Simulation summary

Formula	Symmetry	Case	Functional	Computed band gap [eV]
Sr2Ca2Zn3	R-3m	(10-11) surface, 8.9 Å film	optPBE-vdW	0.00